First-principles data

Task: estimate the r²SCAN result for a (100) film of Rb2AuCuTe2 (about 8 Å thick, orientation given in the ordered crystal's axes, with potassium in place of the outermost rubidium).
Answer: E_vac − E_CBM 2.16 eV

Task: estimate the r²SCAN+SOC result for a (100)-oriented surface of In2AlAs2Sb (space group I-4m2) (film thickness 6.5 Å).
Answer: E_vac − E_CBM 4.60 eV

Task: estimate the r²SCAN result for a (11-20)-oriented surface of In2Al2AsSb3 (space group P3m1) (film thickness 8.8 Å).
Answer: E_vac − E_CBM 3.79 eV

Q: What does PBEsol+D3(BJ) give for the (11-20) surface of Ca2LaBiO6 (space group R-3) (6.0 Å film)?
A: The E_vac − E_CBM is 3.98 eV.

Task: estimate the GGA-PBEsol result for a (100)-oriented surface of MgCd4S3Te2 (space group I-4m2) (film thickness 6.5 Å).
Answer: E_vac − E_CBM 4.05 eV

Task: estimate the TM result for a (010)-oriented surface of ordered In0.5Al0.5Se (space group P-1) (film thickness 20.2 Å).
Answer: E_vac − E_CBM 4.12 eV

Q: What does GGA-PBEsol give for a (11-20)-oriented surface of Mg2Cd3Se3Te2 (space group R3m) (film thickness 4.4 Å)?
A: The E_vac − E_CBM is 3.53 eV.

Task: estimate the DFT-LDA result for a (100)-oriented surface of CsNaPo (space group P4/nmm) (film thickness 8.0 Å).
Answer: E_vac − E_CBM 2.42 eV

Task: estimate the r²SCAN+rVV10 result for a (001)-oriented surface of La2CrO6 (space group C2/c) (film thickness 12.0 Å).
Answer: E_vac − E_CBM 3.20 eV

Task: estimate the vdW-DF2 result for a (100)-oriented surface of InAl2NP2 (space group Imm2) (film thickness 3.8 Å).
Answer: E_vac − E_CBM 3.31 eV

Task: estimate the r²SCAN result for the (001) surface of TlIO4 (space group I41/a) (12.6 Å film).
Answer: E_vac − E_CBM 5.07 eV

Q: What does r²SCAN+D3(BJ)-ATM give for a (001)-oriented surface of thenardite-type Cd2SiO4 (film thickness 14.8 Å)?
A: The E_vac − E_CBM is 5.07 eV.

Task: estimate the GGA-PBEsol result for a (100)-oriented surface of NaMgSb (space group P4/nmm) (film thickness 11.5 Å).
Answer: E_vac − E_CBM 3.37 eV

Task: estimate the r²SCAN result for a (010)-oriented surface of CuCd2GaS4 (space group Cm) (film thickness 5.8 Å).
Answer: E_vac − E_CBM 4.02 eV

Q: What does HISS give for a (101)-oriented surface of MgZrN2 (space group I4_1/amd) (film thickness 4.0 Å)?
A: The E_vac − E_CBM is 1.88 eV.

Q: What does GAM give for a (110)-oriented surface of Ba4GeBr4 (space group C2/m) (film thickness 13.5 Å)?
A: The E_vac − E_CBM is 2.55 eV.